DFT results

Q: What does SG4 give for zinc-blende GaAs in F-43m (+3.6% uniaxial strain along [111], other dimensions held)?
A: The strain energy is 11.92 meV per atom and the uniaxial stress σ (positive in tension) is 4.745 GPa.

Task: estimate the DFT-LDA result for R-niobium(V) oxide (+1% uniaxial strain along [010]).
Answer: strain energy 0.939 meV per atom and uniaxial stress σ (positive in tension) 2.302 GPa

Task: estimate the r²SCAN+rVV10 result for Pb3CdSSe3 in Imm2 (-1% biaxial strain in the (001) plane).
Answer: strain energy 2.442 meV per atom and average of the two in-plane principal stresses (tension taken as positive) -1.484 GPa

Task: estimate the PET-OMat-S (machine-learned potential) result for triclinic NiLaO₄ in #2 (-1% uniaxial strain along [001]).
Answer: strain energy 0.373 meV per atom and uniaxial stress σ (positive in tension) -0.816 GPa

Q: What does MACE-MPA-0+D3(BJ) (machine-learned potential) give for orthorhombic BiZnI in #63 (+0.8% uniaxial strain along [001])?
A: The strain energy is 0.161 meV per atom and the uniaxial stress σ (positive in tension) is 0.189 GPa.

Task: estimate the GGA-PBEsol result for monoclinic ordered NbAs₀.₅P₀.₅ in #7 (+5.4% shear strain between [100] and [010]).
Answer: strain energy 11.54 meV per atom and shearing stress 4.288 GPa

Q: What does GGA-PBEsol give for wurtzite aluminum nitride in #186 (+2% uniaxial strain along [0001], other dimensions held)?
A: The strain energy is 4.578 meV per atom and the uniaxial stress σ (positive in tension) is 7.134 GPa.

Q: What does DFT-LDA give for tetragonal SnAlCuSe₄ in #82 (+2% biaxial strain in the (001) plane, other dimensions held)?
A: The strain energy is 4.881 meV per atom and the average of the two in-plane principal stresses (tension taken as positive) is 1.643 GPa.

Task: estimate the GGA-PBEsol result for trigonal PdNa₂C₂ in #164 (-1.2% uniaxial strain along [0001]).
Answer: strain energy 3.146 meV per atom and uniaxial stress σ (positive in tension) -4.712 GPa

Q: What does optB86b-vdW give for D023 InPd₃ (+2% biaxial strain in the (100) plane)?
A: The strain energy is 6.432 meV per atom and the average of the two in-plane principal stresses (tension taken as positive) is 3.103 GPa.

Task: estimate the PET-OMAD-S+D3(BJ) (machine-learned potential) result for trigonal AlSCl in #156 (+1% uniaxial strain along [1-100]).
Answer: strain energy 0.532 meV per atom and uniaxial stress σ (positive in tension) 0.791 GPa

Q: What does GGA-PBEsol give for stannite ZnCu₂GeTe₄ (-4.5% uniaxial strain along [110])?
A: The strain energy is 11.64 meV per atom and the uniaxial stress σ (positive in tension) is -3.178 GPa.